{"formula": "K₂SiO₂(OH)₂·5H₂O", "sg": "P2₁", "xc": "r²SCAN+rVV10", "electrons per atom (filled shells, O 2p)": 5.1, "band centre from the valence band top (filled shells, O 2p) [eV]": -2.78}
{"formula": "In₂HfTeO₈", "sg": "Cmmm", "xc": "r²SCAN", "electrons per atom (filled shells, In 5s)": 0.5, "band centre from the valence band top (filled shells, In 5s) [eV]": -4.98, "electrons per atom (filled shells, In 5p)": 0.7, "band centre from the valence band top (filled shells, In 5p) [eV]": -3.41, "electrons per atom (filled shells, Hf 5d)": 1.6, "band centre from the valence band top (filled shells, Hf 5d) [eV]": -3.15}
{"formula": "Sr₃InP₃", "sg": "Cmce", "xc": "r²SCAN+rVV10", "electrons per atom (filled shells, In 5s)": 1.0, "band centre from the valence band top (filled shells, In 5s) [eV]": -6.37, "electrons per atom (filled shells, In 5p)": 2.0, "electrons per atom (filled shells, P 3p)": 4.6, "band centre from the valence band top (filled shells, P 3p) [eV]": -1.37}
{"formula": "Tl₂AgICl₄", "sg": "P2/m", "xc": "r²SCAN+rVV10", "electrons per atom (filled shells, Tl 6s)": 2.0, "band centre from the valence band top (filled shells, Tl 6s) [eV]": -3.61, "electrons per atom (filled shells, Tl 6p)": 0.8, "electrons per atom (filled shells, Ag 4d)": 9.8, "band centre from the valence band top (filled shells, Ag 4d) [eV]": -2.24, "electrons per atom (filled shells, I 5p)": 4.6}
{"formula": "W3MoTe4Se4", "sg": "P3m1", "xc": "r²SCAN+rVV10", "electrons per atom (filled shells, Te 5p)": 4.1, "band centre from the valence band top (filled shells, Te 5p) [eV]": -3.36, "electrons per atom (filled shells, Se 4p)": 4.2, "band centre from the valence band top (filled shells, Se 4p) [eV]": -3.95}
{"formula": "Cs₂SnAs₂S₆", "sg": "P-3m1", "xc": "r²SCAN+rVV10", "electrons per atom (filled shells, Cs 5p)": 6.0, "band centre from the valence band top (filled shells, Cs 5p) [eV]": -7.89, "electrons per atom (filled shells, Sn 5s)": 1.2, "band centre from the valence band top (filled shells, Sn 5s) [eV]": -8.14, "electrons per atom (filled shells, Sn 5p)": 2.0, "electrons per atom (filled shells, As 4s)": 1.7}
{"formula": "InSn3", "sg": "P21/m", "xc": "r²SCAN", "electrons per atom (filled shells, In 5s)": 1.4, "band centre from the Fermi level (filled shells, In 5s) [eV]": -4.60, "electrons per atom (filled shells, In 5p)": 1.6, "band centre from the Fermi level (filled shells, In 5p) [eV]": -3.74, "electrons per atom (filled shells, Sn 5s)": 1.6, "band centre from the Fermi level (filled shells, Sn 5s) [eV]": -6.73}
{"formula": "Cs₂Pd₂USe₄", "sg": "C2/m", "xc": "r²SCAN+rVV10", "electrons per atom (filled shells, Cs 5p)": 6.0, "band centre from the Fermi level (filled shells, Cs 5p) [eV]": -9.24, "electrons per atom (filled shells, Pd 4d)": 9.2, "band centre from the Fermi level (filled shells, Pd 4d) [eV]": -2.45, "electrons per atom (filled shells, U 6d)": 2.5, "electrons per atom (filled shells, U 5f)": 2.9}
{"formula": "MnPd9Bi2", "sg": "P4/mmm", "xc": "r²SCAN", "electrons per atom (filled shells, Mn 3d)": 5.4, "band centre from the Fermi level (filled shells, Mn 3d) [eV]": -3.02, "electrons per atom (filled shells, Pd 4d)": 9.4, "band centre from the Fermi level (filled shells, Pd 4d) [eV]": -2.69, "electrons per atom (filled shells, Bi 6s)": 1.7, "band centre from the Fermi level (filled shells, Bi 6s) [eV]": -11.29}
{"formula": "AgSnTeO₆", "sg": "C2/c", "xc": "r²SCAN", "electrons per atom (filled shells, Te 5s)": 0.7, "band centre from the valence band top (filled shells, Te 5s) [eV]": -9.94, "electrons per atom (filled shells, Te 5p)": 1.3, "band centre from the valence band top (filled shells, Te 5p) [eV]": -5.71, "electrons per atom (filled shells, O 2p)": 5.0, "band centre from the valence band top (filled shells, O 2p) [eV]": -2.98}
{"formula": "SnGeS₄", "sg": "C2/m", "xc": "r²SCAN+rVV10", "electrons per atom (filled shells, S 3p)": 4.5, "band centre from the valence band top (filled shells, S 3p) [eV]": -2.12}
{"formula": "Rb₁₁O₅I", "sg": "C2/m", "xc": "r²SCAN+rVV10", "electrons per atom (filled shells, Rb 4p)": 6.0, "band centre from the valence band top (filled shells, Rb 4p) [eV]": -11.33, "electrons per atom (filled shells, O 2p)": 5.4, "band centre from the valence band top (filled shells, O 2p) [eV]": -0.44, "electrons per atom (filled shells, I 5p)": 5.7, "band centre from the valence band top (filled shells, I 5p) [eV]": -3.64}
{"formula": "K2VBr4Cl2", "sg": "C2/m", "xc": "r²SCAN+U+rVV10", "electrons per atom (filled shells, K 3p)": 6.0, "band centre from the valence band top (filled shells, K 3p) [eV]": -12.17, "electrons per atom (filled shells, V 3d)": 3.4, "band centre from the valence band top (filled shells, V 3d) [eV]": -2.52, "electrons per atom (filled shells, Br 4p)": 5.5, "band centre from the valence band top (filled shells, Br 4p) [eV]": -1.47}
{"formula": "Nb₄CoGa", "sg": "P4/mcc", "xc": "r²SCAN", "electrons per atom (filled shells, Ga 4p)": 2.4, "band centre from the Fermi level (filled shells, Ga 4p) [eV]": -2.84}
{"formula": "ErPd₂Ge", "sg": "Pnma", "xc": "r²SCAN", "electrons per atom (filled shells, Ge 4p)": 3.0, "band centre from the Fermi level (filled shells, Ge 4p) [eV]": -3.63}
{"formula": "Ti5WIn2", "sg": "I4/mmm", "xc": "r²SCAN", "electrons per atom (filled shells, Ti 3d)": 2.9, "band centre from the Fermi level (filled shells, Ti 3d) [eV]": -1.34, "electrons per atom (filled shells, W 5d)": 5.2, "band centre from the Fermi level (filled shells, W 5d) [eV]": -1.68, "electrons per atom (filled shells, In 5s)": 1.2, "band centre from the Fermi level (filled shells, In 5s) [eV]": -6.11}
{"formula": "C₄H₁₂CuN₁₀O₈", "sg": "P2₁/c", "xc": "r²SCAN+rVV10", "electrons per atom (filled shells, N 2p)": 3.2, "band centre from the valence band top (filled shells, N 2p) [eV]": -6.44, "electrons per atom (filled shells, H 1s)": 0.5, "band centre from the valence band top (filled shells, H 1s) [eV]": -7.83}
{"formula": "Li3PaPu2Te6", "sg": "C2/m", "xc": "r²SCAN+rVV10", "electrons per atom (filled shells, Pa 6d)": 2.5, "electrons per atom (filled shells, Pa 5f)": 1.9, "band centre from the Fermi level (filled shells, Pa 5f) [eV]": -1.14, "electrons per atom (filled shells, Pu 6d)": 2.0, "electrons per atom (filled shells, Pu 5f)": 5.6, "band centre from the Fermi level (filled shells, Pu 5f) [eV]": -0.90}
{"formula": "PdVTe6", "sg": "P-1", "xc": "r²SCAN+rVV10", "electrons per atom (filled shells, Te 5p)": 4.1, "band centre from the Fermi level (filled shells, Te 5p) [eV]": -3.12}
{"formula": "Y₂AuZn", "sg": "P4/mmm", "xc": "r²SCAN", "electrons per atom (filled shells, Y 4d)": 2.3, "band centre from the Fermi level (filled shells, Y 4d) [eV]": -2.19, "electrons per atom (filled shells, Au 5d)": 9.6, "band centre from the Fermi level (filled shells, Au 5d) [eV]": -5.07, "electrons per atom (filled shells, Zn 3d)": 9.9, "band centre from the Fermi level (filled shells, Zn 3d) [eV]": -7.33}
{"formula": "Zr₃NiPdAuZn₃", "sg": "P-6", "xc": "r²SCAN", "electrons per atom (filled shells, Au 5d)": 9.6, "band centre from the Fermi level (filled shells, Au 5d) [eV]": -5.41, "electrons per atom (filled shells, Zn 3d)": 9.9, "band centre from the Fermi level (filled shells, Zn 3d) [eV]": -7.36}
{"formula": "MgMnF4", "sg": "Cm", "xc": "r²SCAN+U", "electrons per atom (filled shells, Mn 3d)": 5.1, "band centre from the valence band top (filled shells, Mn 3d) [eV]": -1.26, "electrons per atom (filled shells, F 2p)": 5.8, "band centre from the valence band top (filled shells, F 2p) [eV]": -3.80}
{"formula": "AcCuMgSe₃", "sg": "P2₁/m", "xc": "r²SCAN", "electrons per atom (filled shells, Cu 3d)": 9.8, "band centre from the valence band top (filled shells, Cu 3d) [eV]": -2.06, "electrons per atom (filled shells, Ac 6d)": 1.9, "electrons per atom (filled shells, Ac 5f)": 0.4, "band centre from the valence band top (filled shells, Ac 5f) [eV]": -2.52, "electrons per atom (filled shells, Se 4p)": 4.9}
{"formula": "EuAl₂Te₄", "sg": "P4/nbm", "xc": "r²SCAN+rVV10", "electrons per atom (filled shells, Eu 5d)": 1.3, "electrons per atom (filled shells, Eu 4f)": 7.0, "band centre from the valence band top (filled shells, Eu 4f) [eV]": -0.08, "electrons per atom (filled shells, Al 3p)": 1.8, "electrons per atom (filled shells, Te 5s)": 1.7, "band centre from the valence band top (filled shells, Te 5s) [eV]": -11.86}
{"formula": "CaPt₂Sn", "sg": "P6₃/mmc", "xc": "r²SCAN", "electrons per atom (filled shells, Pt 5d)": 9.2, "band centre from the Fermi level (filled shells, Pt 5d) [eV]": -3.10, "electrons per atom (filled shells, Sn 5s)": 1.5, "band centre from the Fermi level (filled shells, Sn 5s) [eV]": -7.91, "electrons per atom (filled shells, Sn 5p)": 2.8, "band centre from the Fermi level (filled shells, Sn 5p) [eV]": -3.72}
{"formula": "YScAgGa", "sg": "F-43m", "xc": "r²SCAN", "electrons per atom (filled shells, Y 4d)": 2.2, "band centre from the Fermi level (filled shells, Y 4d) [eV]": -2.27, "electrons per atom (filled shells, Sc 3d)": 1.7, "band centre from the Fermi level (filled shells, Sc 3d) [eV]": -1.73, "electrons per atom (filled shells, Ag 4d)": 9.7, "band centre from the Fermi level (filled shells, Ag 4d) [eV]": -5.37}
{"formula": "Nb₄Co₅As₅", "sg": "I-4", "xc": "r²SCAN", "electrons per atom (filled shells, Nb 4d)": 4.3, "band centre from the valence band top (filled shells, Nb 4d) [eV]": -2.64, "electrons per atom (filled shells, Co 3d)": 8.0, "band centre from the valence band top (filled shells, Co 3d) [eV]": -1.72, "electrons per atom (filled shells, As 4s)": 1.5, "band centre from the valence band top (filled shells, As 4s) [eV]": -11.56}
{"formula": "Cs₂KSn₂Cl₇", "sg": "I4/mmm", "xc": "r²SCAN+rVV10", "electrons per atom (filled shells, Sn 5p)": 1.4, "electrons per atom (filled shells, Cl 3p)": 5.6, "band centre from the valence band top (filled shells, Cl 3p) [eV]": -3.86}
{"formula": "La₂Fe₄Co₁₃", "sg": "R3m", "xc": "r²SCAN", "electrons per atom (filled shells, La 5d)": 2.6, "band centre from the Fermi level (filled shells, La 5d) [eV]": -2.71, "electrons per atom (filled shells, La 4f)": 0.2, "band centre from the Fermi level (filled shells, La 4f) [eV]": -1.90, "electrons per atom (filled shells, Fe 3d)": 6.7, "band centre from the Fermi level (filled shells, Fe 3d) [eV]": -3.08}
{"formula": "Ag₂Br₃", "sg": "C2/m", "xc": "r²SCAN+rVV10", "electrons per atom (filled shells, Ag 4d)": 9.8, "band centre from the Fermi level (filled shells, Ag 4d) [eV]": -3.05, "electrons per atom (filled shells, Br 4p)": 5.4, "band centre from the Fermi level (filled shells, Br 4p) [eV]": -2.56}
{"formula": "C₁₈H₁₃BrSe", "sg": "P-1", "xc": "r²SCAN+rVV10", "electrons per atom (filled shells, C 2p)": 3.1, "electrons per atom (filled shells, H 1s)": 0.7, "band centre from the valence band top (filled shells, H 1s) [eV]": -6.32, "electrons per atom (filled shells, Se 4p)": 4.0, "band centre from the valence band top (filled shells, Se 4p) [eV]": -2.63, "electrons per atom (filled shells, Br 4p)": 5.0}
{"formula": "Y₄PNSe₂", "sg": "P2/m", "xc": "r²SCAN", "electrons per atom (filled shells, Y 4d)": 1.8, "band centre from the Fermi level (filled shells, Y 4d) [eV]": -3.37, "electrons per atom (filled shells, P 3p)": 3.9, "band centre from the Fermi level (filled shells, P 3p) [eV]": -3.41, "electrons per atom (filled shells, N 2p)": 4.2, "band centre from the Fermi level (filled shells, N 2p) [eV]": -3.63}